DFT results

formula, space group, system, functional, result
Ba3MgTaNbO9(01-12) surface, "P3m1, #156", -, r²SCAN, surface energy per unit area 1.0 J m-2
PbCu2O2, "C2/c, #15", -, r²SCAN, r2SCAN electron-phonon coupling constant λ at a doping of 0.05 electrons per atom 1.074; r2SCAN logarithmically averaged phonon energy ħω_log with 0.05 added electrons per atom 9.2 meV; r2SCAN-based critical temperature for superconductivity in anisotropic theory under n-type doping of 0.05 electrons per atom 9.2 K; r2SCAN superconducting transition temperature at a doping of 0.05 electrons per atom 7.9 K
Mg2ZnO3, "P-3m1, #164", -, HSE, lattice thermal conductivity along the most conductive direction at 300 K from the Boltzmann transport equation with HSE06 13.74 W/m·K; κ_L enhancement of the isotopically pure crystal over natural abundance at 300 K in HSE06 3.7 %
Ba3Mn2O8, "R-3m, #166", -, r²SCAN, magnetic moment per atom 0.0 Bohr magnetons per atom
CaIr2GaSi, P4/nmm, (103) surface, r²SCAN, WF 4.2 eV
B6O, R-3m, -, Boltzmann equation in r2SCAN, "fraction of the phonon thermal conductivity carried by interband tunneling at 300 K (r2SCAN BTE) 0.24 %; lattice thermal conductivity anisotropy ratio κ_max/κ_min at 300 K (BTE, r2SCAN) 1.34; lowest directional κ_L at 300 K (r2SCAN, phonon BTE) 200.44 W/m·K; r2SCAN Boltzmann-equation mean phonon linewidth relative to frequency at 300 K 0.12 %; directionally averaged lattice contribution to the thermal conductivity at 300 K (DFT, r2SCAN) 246.25 W/m·K"
Sc5Co4Ag, "P4/mmm, #123", -, r²SCAN, fraction of the positive contribution to thermal expansion canceled by modes with negative Grüneisen parameters at 300 K (r2SCAN) 0.00 %; orientationally averaged coefficient of linear thermal expansion α_L at 300 K from fully quasiharmonic r²SCAN calculations 12.0 ×10⁻⁶ K⁻¹; r2SCAN mismatch in average coefficient of linear thermal expansion at 300 K against a target of 21 × 10⁻⁶/K 9.6 ×10⁻⁶ K⁻¹
α-quartz-type BAsO4, -, -, HSE, computed energy gap 6.6 eV